Calculated properties

1. am-InGaZnO₄, Zn atom (bonded to 5 O; 3.68 Å from the defect) at an O vacancy holding one H (charge +1; as H on metal; the missing O was bonded to 3 In and 1 Zn; nearest metals In at 2.1 Å, In at 2.3 Å, In at 2.4 Å, Zn at 2.4 Å and Zn at 3.0 Å): r²SCAN (remark: not checked against measurements; a learned potential made the glass; without the cell's charged background, about 0.2 eV higher per unit of positive charge; with the core hole its sign may differ) initial-state ΔBE(Zn 1s) vs. the Zn mean in the defect-free film 0.38 eV, Zn 1s binding energy shift in the initial-state approximation, relative to the same atom without the defect 0.22 eV